At the r2SCAN level, MgCdZn2TeSe3 [Cm, monoclinic] (+0.75% [010]/[001] shear strain) shows a lowest optical phonon at the zone centre (negative if imaginary) of 56.35 cm⁻¹, a mean electronic relative permittivity of 6.122 and a long-wavelength refractive index (mean over directions) of 2.474.

According to HSE06, CuAuAgIn [I-4m2] (on the lattice of PdAuAgIn) has a lowest optical phonon at the zone centre (negative if imaginary) of 85.03 cm⁻¹.

At the EAM (force field) level, Ni2CuAl [Fm-3m, cubic] shows a lowest optical phonon at the zone centre (negative if imaginary) of 177.7 cm⁻¹.

According to AM05, BaBeSbH [P3m1, trigonal] has a lowest optical phonon at the zone centre (negative if imaginary) of 109.5 cm⁻¹, a mean electronic relative permittivity of 10.46, a long-wavelength refractive index (mean over directions) of 3.234 and a birefringence (extraordinary less ordinary index) of -0.299.